Computed values

hybrid DFT (HSE06) run on As vacancy near the interface of Al₂O₃ on As-terminated In₀.₅Ga₀.₅As(001), site 6.8 Å inside In₀.₅Ga₀.₅As from interface 1, where the upper (001) face of In₀.₅Ga₀.₅As, terminated by As, meets Al₂O₃, with 2 Ga and 2 In nearest neighbours (remark: one site in one model; a metastable level; this method missed its lab check) finished: vertical level above valence band of In0.5Ga0.5As (charge +3 to +2) = 0.57 eV, relaxation energy after the vertical transition (charge +3 to +2) = 0.51 eV, mass-weighted displacement ΔQ between the charge states (+3/+2) = 10.0 amu^½ Å
hybrid DFT (HSE06) run on an As vacancy near the interface of pseudomorphic In0.5Al0.5As on In0.5Ga0.5As(001), 2.2 Å into the In0.5Al0.5As from interface 1, at a site bonded to 2 Al + 2 In (remark: one site in one model; one charge is only metastable; includes a wider rearrangement of the stack; this method missed its lab check; includes rebonding) finished: vertical level above valence band of In0.5Ga0.5As (charge -2 to -1) = 0.74 eV, relaxation energy after the vertical transition (charge -2 to -1) = 0.55 eV, mass-weighted displacement ΔQ between the charge states (-1/-2) = 13.2 amu^½ Å